## GdZrF7 (P2_1, No. 4)
r2SCAN+rVV10 results
remark: the magnetic order is undecided
net moment: 0.00 μB per atom

## V3Fe (Fm-3m, No. 225)
DFT-r2SCAN results
net moment: 0.17 μB per atom

## ZnMnTi2O6 (R3, No. 146)
DFT-HSE06 results
net moment: 0.00 μB per atom

## Sr2Ru3O8 (C2/m, No. 12)
PBE0 results
net moment: 0.00 μB per atom

## Ni5GaP (P4/mmm, No. 123)
DFT-r2SCAN results
net moment: 0.00 μB per atom

## Sc3CO2 (C2/m, No. 12)
DFT-r2SCAN results
net moment: 0.00 μB per atom

## AgInI4 (I-4, No. 82)
r2SCAN+rVV10 results
net moment: 0.00 μB per atom

## Mg3V2O8 (Cmce, No. 64)
DFT-r2SCAN results
net moment: 0.00 μB per atom

## ZrNb2C2 (C2/c, No. 15)
DFT-PBEsol results
net moment: 0.00 μB per atom

## Fe2Co3Si (P-3m1, No. 164)
DFT-r2SCAN results
net moment: 1.82 μB per atom

## Nb5Sb4 (I4/m, No. 87)
DFT-r2SCAN results
net moment: 0.00 μB per atom

## CaBe2N2 (I4/mcm, No. 140)
DFT-r2SCAN results
net moment: 0.00 μB per atom

## Ti2AsTe2 (R-3m)
r2SCAN+rVV10 results
net moment: 0.00 μB per atom

## CuTaF6 (P4_2/mcm, No. 132)
r2SCAN+rVV10 results
net moment: 0.00 μB per atom

## NdMn7O12 (Im-3, No. 204)
DFT-r2SCAN results
remark: 4f moments left out
net moment: 1.40 μB per atom

## ScBr2Cl (C2/m, No. 12)
r2SCAN+rVV10 results
net moment: 0.00 μB per atom

## LiFe6Ge4 (R-3m, No. 166)
DFT-r2SCAN results
net moment: 0.00 μB per atom

## Mn5Ge (Cmmm, No. 65)
revTPSS results
net moment: 0.00 μB per atom

## Hf2Zr3In3 (P63/mcm)
DFT-r2SCAN results
remark: the magnetic order is undecided
net moment: 0.15 μB per atom

## LuMnPb2 (Pbam, No. 55)
DFT-r2SCAN results
net moment: 0.92 μB per atom

## Zr3N (P6322)
DFT-r2SCAN results
net moment: 0.00 μB per atom

## KV5Te8 (C2/m, No. 12)
r2SCAN+rVV10 results
net moment: 0.71 μB per atom

## Ti3AsN (Cmcm)
DFT-r2SCAN results
net moment: 0.00 μB per atom

## Ti2Fe3Pt3 (Pmmm, No. 47)
DFT-r2SCAN results
net moment: 0.72 μB per atom